Simulation summary

According to r²SCAN, an O atom (bonded to 1 In, 1 Ga and 1 Zn; 3.78 Å from the defect) at interstitial H (charge -1; as a hydroxyl; nearest metals Zn at 2.1 Å, Ga at 2.3 Å, Ga at 2.5 Å, In at 2.9 Å and In at 3.2 Å) in a-InGaZnO4 (cooling rate 270 K/ps) (remark: not checked against measurements; a learned potential made the glass; metals trap two of the electrons, and in HSE06 such forms are almost never as stable as charge +1; includes a lasting rearrangement of the glass; without the cell's charged background, about 0.2 eV higher per unit of positive charge; with the core hole its sign may differ) has an O 1s BE shift (initial state only) vs. mean O BE of the defect-free film of 0.03 eV and an O 1s BE shift (initial state only, same atom, defective minus pristine) of -0.22 eV.